DFT results

With ωB97X-D3(BJ), we obtain for the reactant complex of the gas-phase ligand exchange Ni(acac)2 + Al(CH3)3 → Ni(acac)(CH3) + Al(acac)(CH3)2 (triplet; acac: acetylacetonate) a Ni-O distance (bond that the reaction breaks) of 2.00 Å, a Ni-O Mayer bond order (bond that the reaction breaks) of 0.69, a Al-C distance (bond that the reaction breaks) of 2.01 Å, a Al-C Mayer bond order (bond that the reaction breaks) of 0.90, a Ni-C distance (bond that the reaction forms) of 2.54 Å and a Ni-C Mayer bond order (bond that the reaction forms) of 0.21.